First-principles data

dimerized Si(100)-(2×1) surface saturated with one H atom per dimer atom, reaction Ru(chd)(CO)3 → Ru(chd)(CO)2* + CO (Ru(chd)(CO)3 = tricarbonyl(1,3-cyclohexadiene)ruthenium), at a gas pressure of 10 Pa, in a 1.18 nm² simulation cell; transition-state theory on optB88-vdW//r2SCAN+rVV10 (remark: not checked against measurements); log10(k_des/s⁻¹) of the gaseous product at 250 °C: 12.5
clean TiN(100), reaction C6H18NSi2* + H2 → SiMe3(NHSiMe3) + H* at a full inhibitor layer of hexamethyldisilazane (bound by SiMe3(NHSiMe3) → Si2C6H18N* + ½ H2; 1.7 per nm²), at a gas pressure of 10 Pa, in a 1.78 nm² simulation cell; transition-state theory on r2SCAN+rVV10 (remark: this method missed its lab check on layers' densities and losses); log10(k_des/s⁻¹) of the gaseous product at 250 °C: 6.9; log10 of the reaction probability at 250 °C: -8.5
a-SiO2 with an OH site density of 4.1 sites/nm², reaction O-H* + HfCl4 → O-HfCl3* + HCl at a full inhibitor layer of 1,3-diisopropylimidazol-2-ylidene (bound by IiPr + H* → C9H17N2*; 0.7 per nm²), at a gas pressure of 10 Pa, in a 1.45 nm² simulation cell; transition-state theory on r2SCAN+rVV10 (remark: not checked against measurements; one patch of a glass that a learned potential made; the slab has a lower form; with estimated vibrations); log10(k_des/s⁻¹) of the gaseous product at 250 °C: 12.7; log10 of the reaction probability at 250 °C: 0.0
a-MoO3 surface (4.1 OH nm⁻²) representing the native oxide of molybdenum, reaction Ru(tmm)(CO)3 → Ru(tmm)(CO)2* + CO (Ru(tmm)(CO)3 = tricarbonyl(trimethylenemethane)ruthenium) at a full inhibitor layer of (dimethylamino)trimethylsilane (bound by SiMe3(NMe2) + H* → SiC3H9* + C2H7N; 2.7 per nm²), at a gas pressure of 10 Pa, in a 1.46 nm² simulation cell; transition-state theory on r2SCAN+rVV10 (remark: not checked against measurements; one patch of a glass that a learned potential made; with estimated vibrations); log10(k_des/s⁻¹) of the gaseous product at 250 °C: 12.3; log10 of the reaction probability at 250 °C: -19.5